Calculated properties

| Crystal | System | Functional | Remark | Thermochemical threshold energy at 0 K [eV] |
|---|---|---|---|---|
| gas-phase dissociative ionization e⁻ + HfBr(NMe2)3 → HfBr(NMe2)2 + NMe2⁺ (rearranged) + 2 e⁻ | - | B2GP-PLYP-D3(BJ)//ωB97X-D3(BJ) | not checked against measurements | 10.07 |
| the gas-phase dissociative ionization e⁻ + AlCl2(hmds) → AlCl2 + hmds⁺ (rearranged) + 2 e⁻ | hmds: bis(trimethylsilyl)amido | PBE0-D3(BJ)//ωB97X-D3(BJ) | not checked against measurements | 10.31 |
| gas-phase ion-pair formation e⁻ + Al(MeCp)Me2 → Al(MeCp)Me⁺ + CH3⁻ + e⁻ | - | CCSD(T)//ωB97X-D3(BJ) | not checked against measurements | 8.21 |
| gas-phase dissociative electron attachment e⁻ + AlCl2(iPr-amd) → AlCl(iPr-amd)⁻ + Cl | iPr-amd: N,N'-diisopropylacetamidinato | PBE0-D3(BJ)//ωB97X-D3(BJ) | not checked against measurements | 4.45 |
| the gas-phase dissociative ionization e⁻ + GeMe3(NMe2) → GeMe3 + NMe2⁺ (rearranged) + 2 e⁻ | - | CCSD(T)//ωB97X-D3(BJ) | not checked against measurements | 9.10 |
| appearance of Cl⁺ from gaseous TeCl(NiPr2) under electron impact (co-products: Te(NiPr2) + 2 e⁻) | - | CCSD(T)//ωB97X-D3(BJ) | not checked against measurements | 15.62 |
| the gas-phase dissociative electron attachment e⁻ + LaEt2(NH2) → LaEt2⁻ (rearranged) + NH2 | - | r²SCAN-D4//ωB97X-D3(BJ) | not checked against measurements | 3.33 |
| gas-phase ion-pair formation e⁻ + Co(CO)2(NO)(SMe2) → Co(CO)2(NO)⁻ + Me2S⁺ + e⁻ | - | ωB97M-V//ωB97X-D3(BJ) | not checked against measurements; spin-contaminated | 8.07 |
| gas-phase dissociative electron attachment e⁻ + TaEtCl4 → TaEtCl3⁻ + Cl | - | CCSD(T)//ωB97X-D3(BJ) | not checked against measurements; a ground state's spin is unsure | 2.49 |
| gas-phase dissociative electron attachment e⁻ + AsMe2(NEt2) → AsMe2⁻ + NEt2 | - | B2GP-PLYP-D3(BJ)//ωB97X-D3(BJ) | not checked against measurements | 1.79 |
| pyridine⁺ + SbCl3 + 2 e⁻ channel of gas-phase electron-impact ionization of SbCl3(py) | py: pyridine | ωB97M-V//ωB97X-D3(BJ) | not checked against measurements | 9.63 |
| gas-phase ion-pair formation e⁻ + Mg(EtCp)(NH2) → Mg(NH2)⁺ + EtCp⁻ + e⁻ | - | r²SCAN-D4//ωB97X-D3(BJ) | not checked against measurements | 8.91 |
| gas-phase dissociative electron attachment e⁻ + Zr(NMe2)3(OSiH3) → Zr(NMe2)3⁻ + SiH3O | - | B2GP-PLYP-D3(BJ)//ωB97X-D3(BJ) | not checked against measurements | 5.80 |
| gas-phase dissociative electron attachment e⁻ + BMe2(OPh) → BMe(OPh)⁻ + CH3 | - | B2GP-PLYP-D3(BJ)//ωB97X-D3(BJ) | not checked against measurements | 4.03 |
| the gas-phase dissociative electron attachment e⁻ + CoCp(CO)(NMe3) → CoCp(NMe3)⁻ (as loosely held pieces) + CO | - | ωB97M-V//ωB97X-D3(BJ) | not checked against measurements; a ground state's spin is unsure | 1.63 |
| the gas-phase dissociative electron attachment e⁻ + SeMe(OtBu) → SeMe + OtBu⁻ | - | PBE0-D3(BJ)//ωB97X-D3(BJ) | not checked against measurements | 0.52 |
| the gas-phase dissociative electron attachment e⁻ + TeH(NiPr2) → Te(NiPr2) + H⁻ | - | PBE0-D3(BJ)//ωB97X-D3(BJ) | not checked against measurements | 1.77 |
| gas-phase dissociative ionization e⁻ + In(NMe2) → In + NMe2⁺ (rearranged) + 2 e⁻ | - | r²SCAN-D4//ωB97X-D3(BJ) | not checked against measurements | 8.32 |
| the gas-phase dissociative electron attachment e⁻ + MoCl4(thf)2 → MoCl4(thf)⁻ + THF | thf: tetrahydrofuran | B2GP-PLYP-D3(BJ)//ωB97X-D3(BJ) | not checked against measurements | -1.63 |
| gas-phase dissociative ionization e⁻ + InMe2(iPr-amd) → InMe(iPr-amd)⁺ + CH3 + 2 e⁻ | iPr-amd: N,N'-diisopropylacetamidinato | B2GP-PLYP-D3(BJ)//ωB97X-D3(BJ) | not checked against measurements | 7.98 |
| the gas-phase dissociative electron attachment e⁻ + Sc(SMe)3 → Sc(SMe)2 + SMe⁻ | - | CCSD(T)//ωB97X-D3(BJ) | not checked against measurements | 2.15 |
| gas-phase dissociative ionization e⁻ + CoCp(C2Me2)(CO) → CoCp(C2Me2)⁺ + CO + 2 e⁻ | C2Me2: 2-butyne | PBE0-D3(BJ)//ωB97X-D3(BJ) | not checked against measurements; the double hybrid and the other functionals disagree | 7.32 |
| gas-phase dissociative electron attachment e⁻ + InMe2(iPr-amd) → InMe2 + iPr-amd⁻ | iPr-amd: N,N'-diisopropylacetamidinato | ωB97M-V//ωB97X-D3(BJ) | not checked against measurements | 1.87 |
| gas-phase dissociative ionization e⁻ + ScCl2(NMe2) → ScCl(NMe2)⁺ + Cl + 2 e⁻ | - | r²SCAN-D4//ωB97X-D3(BJ) | not checked against measurements | 11.32 |